Computed values

compound & space group & system & theory & remark & ΔE$_{sub}$ [eV] \\
\hline
Al5As4Sb & Cm & Si substituting for As (site 2 of 2), 1 in 12 & PBEsol & doubtful & 1.89 \\
tetragonal ZnCu$_3$ & I4/mmm, #139 & Ga$_{\mathrm{Zn}}$, sublattice concentration 1/9 & r2SCAN+D3(BJ)-ATM & - & -0.12 \\
gamma titanium monoaluminide & - & Cr$_{\mathrm{Ti}}$, sublattice concentration 1/16 & PBEsol & - & 1.04 \\
rhombohedral AlB$_3$As$_4$ & R3m, #160 & Te$_{\mathrm{As}}$ (site 4 of 4), sublattice concentration 1/16 & r2SCAN+D4 & - & 2.08 \\
Pt6Pd2B & Fm-3m & Zn substituting for Pt, 1 in 24 & PBEsol & - & -1.01 \\
β-InSe & P63/mmc & Hg substituting for In, 1 in 16 & PET-OMat-S+D3(BJ) (machine-learned potential) & - & 0.91 \\
MnFe5PtPd & Amm2 & Ag substituting for Pd, 1 in 4 & PET-OMat-S (machine-learned potential) & doubtful: it relaxed to a cell whose proportions differ from the given one's by over 8% & 1.17 \\
delafossite silver aluminum oxide & R-3m, #166 & Hg$_{\mathrm{Ag}}$, sublattice concentration 1/7 & r²SCAN & - & 1.12 \\
WTi3C4 & I4/mmm & Re substituting for W, 1 in 4 & HSE06 & doubtful: it includes the strain energy of another functional's geometry & 0.88 \\
Hf3Ta4C7 & P-1 & Zr substituting for Hf (site 2 of 2), 1 in 6 & HSE06 & doubtful: it includes the strain energy of another functional's geometry & 0.06 \\
monoclinic InNa$_3$P$_2$O$_8$ & C2/m, #12 & N$_{\mathrm{O}}$ (site 3 of 3), sublattice concentration 1/24 & r2SCAN+D3(BJ)-ATM & - & 5.01 \\
Ag & Fm-3m & Zr substituting for Ag, 1 in 27 & PET-OMat-S (machine-learned potential) & - & 0.27 \\
tetragonal Ga$_3$MgCa$_4$ & P4/mmm, #123 & Ge$_{\mathrm{Ga}}$ (site 1 of 3), sublattice concentration 1/12 & r²SCAN & - & -0.31 \\
rhombohedral ordered Cd$_{0.5}$Zn$_{0.5}$O & R3m, #160 & Se$_{\mathrm{O}}$ (next to 3 Cd and 1 Zn), sublattice concentration 1/16 & MACE-MPA-0 (machine-learned potential) & - & 2.63 \\
orthorhombic lanthanum orthotantalate & - & Bi$_{\mathrm{Ta}}$, sublattice concentration 1/4 & HSE06 & doubtful: two programs disagree under PBEsol & 8.56 \\
KNa2Cu3P2 & R-3m & Sr substituting for Na, 1 in 8 & optB88-vdW & doubtful: it includes the strain energy of another functional's geometry & -0.47 \\